Simulation summary

Q: What does r²SCAN+rVV10 give for Ba5Bi2O2 [Pnma]?
A: The magnetic moment is 0.0 μB/atom.

Task: estimate the r²SCAN result for BaHgSe₂ [Pnma, no. 62].
Answer: bulk modulus 27 GPa

Q: What does HSE06 give for TlAuS₂ [P4bm, no. 100]?
A: The calculated least direct gap is 1.39 eV and the density is 7.35 g/cm³.

Task: estimate the HSE06 result for Ra₂PO₂N₂H [P2₁2₁2₁, no. 19].
Answer: calculated band gap 4.5 eV

Q: What does r²SCAN+rVV10 give for GaVI2Br [Cmcm]?
A: The largest atomic moment is 2.45 μB, the magnetisation is 0.00 T and the lead of parallel spins over the best other order is -86 meV per magnetic atom.

Task: estimate the r²SCAN+rVV10 result for the (111) face of NbS [P4/nmm, no. 129].
Answer: surface energy 0.8 J/m2

Task: estimate the r²SCAN result for the (10-13) face of MgZnS₂ [P3m1, no. 156] (remark: may be polar).
Answer: surface energy 0.7 J/m2

Q: What does r²SCAN+U give for the (101) face of CuNiAsO₄ [Cmcm, no. 63] (on: cation)?
A: The adsorption energy of CO on a metal or metalloid ion is -1.09 eV, the adsorption energy of H2O on a metal or metalloid ion is -0.80 eV and the adsorption energy of CO on a metal or metalloid ion less that of H2O is -0.29 eV.

Q: What does HSE06+D3 give for (NH₄)₂ThW₆(HS₃)₂(S₂)₄S₂Cl₁₂ [P-1, no. 2]?
A: The formation energy is -0.8 eV/atom.

Task: estimate the DD-r²SCANH with spin-orbit coupling result for Cd2Zn3I8 [P21/m].
Answer: calculated band gap 3.8 eV

Q: What does HSE06 give for FeSn₂₂SbO₄₈ [Cmm2, no. 35]?
A: The calculated band gap is 2.8 eV.

Task: estimate the r²SCAN+rVV10 result for Li2VO3(OH) [P21].
Answer: shear modulus 20 GPa and Young's modulus 52 GPa

Q: What does r²SCAN give for the (0001) face of Nb₂AuC [P6₃/mmc, no. 194] (remark: on the Nb side of (0001), with the saddle 0.42 eV below the gas)?
A: The barrier to splitting gaseous H2O in r2SCAN is 0.00 eV.

Q: What does r²SCAN give for the (0001) face of ErPt₃Ga₂ [P6₃/mmc, no. 194]?
A: The surface energy is 1.4 J/m2.

Q: What does r²SCAN give for Fe2Pt3Al [P-3m1]?
A: The density is 14.12 g/cm³, the energy above competing phases is 106 meV/atom, the cohesive energy is 5.49 eV/atom and the states at Fermi level is 0.29 per eV per atom.

Q: What does r²SCAN give for Ba₃(O₂)₄ [P-1, no. 2]?
A: The volume is 17 Å³/atom.

Q: What does r²SCAN+rVV10 give for BaLa₂Ir [R3m, no. 160]?
A: The density is 6.36 g/cm³ and the cohesive energy is 5.01 eV/atom.

Q: What does r²SCAN+rVV10 give for Ca₂HgN₂ [I4/mmm, no. 139]?
A: The formation energy is -0.7 eV/atom.

Q: What does r²SCANh give for Mg₂₃SnN₁₆ [P1, no. 1]?
A: The calculated least direct gap is 1.72 eV, the calculated band gap with spin-orbit coupling is 0.95 eV, the density is 3.02 g/cm³ and the energy above competing phases is 63 meV/atom.

Task: estimate the r²SCAN result for ZrGe3 [Cmcm].
Answer: magnetic moment 0.0 μB/atom

Task: estimate the r²SCAN result for MnGa₆ [P2₁/m, no. 11].
Answer: volume 18 Å³/atom

Task: estimate the PBEsol result for LiAl3 [P63/mmc].
Answer: volume 16 Å³/atom

Q: What does r²SCAN+rVV10 give for NaSnP [P21/c]?
A: The density is 3.75 g/cm³ and the cohesive energy is 3.01 eV/atom.

Q: What does HSE06 give for CsScSe2 [C2/c]?
A: The volume is 37 Å³/atom.